DFT results

## Bi₃SbTe₆ (Cm, No. 8), bromine at the tellurium position (Br_Te) (site 3 of 6), 1 in every 18 substituted
PET-OMat-S (machine-learned potential) results
remark: doubtful: it includes the strain energy of another functional's geometry
substitution energy: -0.7 eV

## BiSb₃Te₆, 2D slab
DFT (LDA) results
ionization potential: 5.2 eV

## SiGeO4 (Cmmm), neutral Ge vacancy, under -2.25% of biaxial strain in the (001) plane ({001} on the underlying tetragonal axes), 24-atom cell
DFT (LDA) results
remark: doubtful: the moment doesn't fit the electron count, so bands are partly filled on this k-mesh
net spin moment of the cell: 2.137 μB
largest spin moment on one atom: 0.481 μB

## SnWO₅ (Pm, No. 6), vanadium at the tungsten position (site 1 of 2), 1 in every 4 substituted
DFT-HSE06 results
remark: doubtful
net spin moment of the cell: 0.002 μB
largest spin moment on one atom: 0.132 μB

## 2H-tin(IV) sulfide, 2D slab, N = 4 layers
HSE06@PBE results
electron affinity: 5.0 eV
measured: SnS2 (P-3m1): electron affinity 4.16 eV (single crystal, 300 K, slight surface contamination, possible band bending, XPS and IPES)

## alpha′-CoFe, (110)-oriented surface, 8.0 Å thick film
DFT-PBE results
net magnetic moment: 2.3 μB per atom

## CdBiS2Br (C2/m)
HSE03 results
computed band gap: 2.4 eV

## AlPS₂Se₂ (P4̄, No. 81), neutral phosphorus self-interstitial (Pᵢ), 24-atom supercell
PBE+D3 results
remark: doubtful
net spin moment of the cell: 0.000 μB
largest spin moment on one atom: 0.000 μB

## Pb₃Sn₂Se₂Te₃ (Imm2, No. 44)
SCAN results
remark: doubtful: it includes the strain energy of another functional's geometry
formation energy: -0.4 eV per atom

## tetragonal thallium indium diselenide (I4/mcm, No. 140), zinc at the indium position (Zn_In), 1 in every 8 substituted
DFT (LDA) results
substitution energy: 0.5 eV

## InGaSbBi (R3m, No. 160)
PET-OMAD-S (machine-learned potential) results
formation energy: 0.0 eV per atom

## cubic perovskite potassium nickel trifluoride
DFT (LDA) results
largest spin moment on one atom: 1.477 μB
measured: ordered moment 1.9 μB (perovskite, for Ni, neutron diffraction)

## HfZrSe3S, sheet
DFT-PBEsol results
mean distance to the nearest neighbour: 2.598 Å
height between the outermost atoms: 3.195 Å
lattice constant a: 3.699 Å
lattice constant b: 6.392 Å
mean distance from S to its 3 nearest neighbours: 2.534 Å
mean distance from Se to its 3 nearest neighbours: 2.668 Å

## MnP-type FeP (Pnma), neutral N interstitial, 32-atom cell, Fe-rich
DFT-r2SCAN results
remark: doubtful: it includes the strain energy of another functional's geometry
formation energy: 3.8 eV

## CeAgCuGe₂ (I4̄m2, No. 119)
DFT-PBE results
net magnetic moment: 0.2 μB per atom

## TiCrC2 (R-3m), (11-20) surface, 8.8 Å film
DFT (LDA) results
remark: doubtful
density of states within about 0.2 eV of the Fermi level: 0.472 states/eV per atom

## Sn₃Se₂Te (Immm, No. 71), (100)-oriented surface, 4.4 Å thick film
DFT-r2SCAN results
electron affinity: 3.6 eV

## Ga₆P₃SbAs₂ (C2, No. 5)
DFT-PBE results
formation energy: -0.3 eV per atom

## PbSi9 (R3m), (11-20) surface, 7.9 Å film
DFT (LDA) results
work function: 4.7 eV

## CrB (Cmcm), neutral Cr vacancy, 24-atom cell
DFT-r2SCAN results
mean outward shift of the defect site's first shell of neighbours: -0.041 Å
largest shift of a host atom: 0.048 Å

## Fe₂NiO₃, film with its surfaces parallel to the (001) planes, ca. 13 Å thick, outermost iron exchanged for cobalt
DFT-PBEsol results
density of states within about 0.2 eV of the Fermi level: 1.262 states/eV per atom
spin polarisation near the Fermi level: -86.65 %
largest spin moment on one atom: 3.720 μB

## Co2Ni3Si10 (C2/m), neutral Si interstitial, 45-atom cell, from the pure elements
DFT (LDA) results
remark: doubtful: it includes the strain energy of another functional's geometry
formation energy: 3.2 eV

## SrLiSn (P6₃/mmc, No. 194), indium at the tin position (In_Sn), 8.33% In doping
vdW-DF2 results
density of states within about 0.4 eV of the Fermi level: 0.357 states/eV per atom

## GeSi₃C₃Sn (P3m1, No. 156), (112̄0)-oriented surface, 8.5 Å thick film
PET-OMat-S (machine-learned potential) results
surface energy: 0.9 J/m²